Computed values

Calculations on AsH3 on a Si–Ge dimer of Si(100) at −2% strain with PySCF (PBE-D3) yield a molecular adsorption energy (positive if bound) of 0.785 eV, a hydrogen migration barrier of 0.371 eV, a binding energy of the dissociatively adsorbed molecule of 2.27 eV and an energetic stabilisation on dissociation of the adsorbate of 1.49 eV.